DFT results

## Hf2Sb3Te (P4mm)
r2SCAN+rVV10 results
bulk modulus B_0: 94 GPa

## Hf2Pt3 (I4/mmm)
r2SCAN+rVV10 results
bulk modulus B_0: 209 GPa

## V2Al5Ge5 (Cmcm)
r²SCAN results
bulk modulus B_0: 105 GPa

## monoclinic Ca₈CrMo₁₅O₃₂ (C2/m)
r2SCAN+U results
bulk modulus B_0: 143 GPa

## Sr2TaO4 (I4/mmm)
r2SCAN+rVV10 results
bulk modulus B_0: 150 GPa

## Li2MgTl (Fm-3m)
r2SCAN+rVV10 results
bulk modulus B_0: 32 GPa

## triclinic Ti₄Ta₂Nb₅ (P1̄)
r²SCAN results
bulk modulus B_0: 150 GPa

## loellingite iron diarsenide
r²SCAN results
bulk modulus B_0: 150 GPa

## orthorhombic LaAu (Cmcm)
r²SCAN results
bulk modulus B_0: 70 GPa

## trigonal ScHf₂N₃ (P3̄m1)
r2SCAN+rVV10 results
bulk modulus B_0: 261 GPa

## triclinic KSrCeBiO₆ (P1̄)
r²SCAN results
bulk modulus B_0: 116 GPa

## LaZrSbO6 (P312)
r²SCAN results
bulk modulus B_0: 137 GPa

## FeCo6 (R-3m)
r²SCAN results
bulk modulus B_0: 204 GPa

## tetragonal Hg₇Cd₂₄AuTe₃₂ (P4̄2m)
r2SCAN+rVV10 results
bulk modulus B_0: 43 GPa

## hexagonal TiPtAl (P6₃/mmc)
GGA-PBEsol results
bulk modulus B_0: 174 GPa

## Tl5Al3Se8 (P-42m)
r2SCAN+rVV10 results
bulk modulus B_0: 33 GPa

## TiP-type zirconium monoarsenide
r²SCAN results
bulk modulus B_0: 126 GPa

## orthorhombic Sr₂InGe₃ (Pnma)
r²SCAN results
bulk modulus B_0: 45 GPa

## rhombohedral YAg₃Cl₆ (R3̄)
r²SCAN results
bulk modulus B_0: 36 GPa

## CuGeAsTe (Pca21)
r²SCAN results
bulk modulus B_0: 62 GPa

## rhombohedral Ca₂Mg₃Al (R3̄m)
r2SCAN+rVV10 results
bulk modulus B_0: 37 GPa

## hexagonal YPt₃Al₂ (P6₃/mmc)
r²SCAN results
bulk modulus B_0: 153 GPa

## AsSe2 (C2)
r²SCAN results
bulk modulus B_0: 13 GPa

## Ni4Cu5 (P-3m1)
r2SCAN+rVV10 results
bulk modulus B_0: 195 GPa